First-principles data

| compound | symmetry | case | functional | remark | result |
|---|---|---|---|---|---|
| tetragonal SrTiO3 | No. 140 | rhodium substituting for titanium (RhTi), charge 0, spin 1/2, about C1 symmetry, nucleus: Ti with 6 O at 1.87 to 2.04 Å, 3.95 Å from the atom with the most spin | DD-PBE0 on HSE06 geometries | not checked against measurements; some of the distortion may be the host's own | ⁴⁷Ti quadrupolar coupling constant 3.51 MHz |
| monoclinic HfO2 | No. 14 | complex of titanium substituting for hafnium and nitrogen in an interstitial position (Ti(Hf)–N(i)), charge 0, spin 1/2, about C1 symmetry, nucleus: Ti with 7 O at 1.94 to 2.54 Å and 1 N at 2.04 Å, part of the defect, 2.04 Å from the atom with the most spin | DD-PBE0 on HSE06 geometries | not checked against measurements; this charge is never the stable one | ⁴⁷Ti quadrupolar coupling constant 39.7 MHz |
| rutile TiO2 | No. 136 | rhenium substituting for titanium (ReTi), charge 0, spin 3/2, about D2h symmetry, nucleus: Ti with 6 O at 1.92 to 2.00 Å, 2.99 Å from the atom with the most spin, mean of 2 alike | PBEsol on HSE06 geometries | not checked against measurements; the sign means little, as η is near 1 | ⁴⁷Ti quadrupolar coupling constant -11.9 MHz |
| zircon-type HfSiO4 | - | complex of phosphorus substituting for silicon and titanium substituting for hafnium (PSi–TiHf), charge -2, spin 1/2, about C1 symmetry, nucleus: Ti with 7 O at 2.05 to 2.55 Å, part of the defect and with the most spin | DD-PBE0 on HSE06 geometries | not checked against measurements | ⁴⁷Ti quadrupolar coupling constant -42.5 MHz |
| AlN | - | complex of titanium substituting for aluminum and zirconium substituting for aluminum (TiAl–ZrAl), charge +1, spin 1/2, about Cs symmetry, nucleus: Ti with 4 N at 1.94 to 2.07 Å, part of the defect and with the most spin | HSE06 | not checked against measurements | ⁴⁷Ti quadrupolar coupling constant -29.9 MHz; nuclear quadrupole coupling asymmetry η 0.22 |